* α-cristobalite SiO2(101) with 4.9 single silanols per nm², reaction O-WCl4* + NH3 → O-WCl3(NH2)* + HCl (co-reactant's ligand exchange; following O-H* + WCl5 → O-WCl4* + HCl; the grafted W is bonded to one O and one OH of the surface), 1.63 nm² cell: r²SCAN+rVV10 (remark: not checked against measurements) adsorption energy before reaction, E(adsorbed) − E(separated) -1.68 eV, E_rxn (separated products vs. separated reactants) 0.17 eV, reaction energy for the lowest-energy site found, between separated reactants and separated products 0.04 eV, E_rxn with the gaseous product still adsorbed, relative to the separated reactants -0.33 eV, energy cost of desorbing the gaseous product from the surface 0.50 eV
* (100) germanium with a 2×1 dimer reconstruction and every dimer atom singly F-terminated, etch step (*Ge)2(*GeF)GeF + Br2(g) → (*Ge)2GeBrF + *GeBrF (Br2 breaking the Ge-Ge dimer bond), periodic slab with a lateral area of 1.28 nm²: RPBE//r²SCAN+rVV10 (remark: not checked against measurements) E_ads = E(surface + reactant) − E(surface) − E(reactant) 0.14 eV, reaction energy from separated reactants to product -1.68 eV
* Si(111), with one Cl on each top Si atom, etch step (*Si)2SiCl2 + Cl2(g) → (*Si)SiCl3 + *SiCl (Cl2 breaking the Si-Si back bond; once the site has reacted with 1 Cl2), 1.15 nm² cell: RPBE//r²SCAN+rVV10 (remark: not checked against measurements; an adsorbed atom starts beneath the surface; includes the strain of a crowded layer) E_ads of the reactant prior to reaction (more negative = stronger binding) 0.09 eV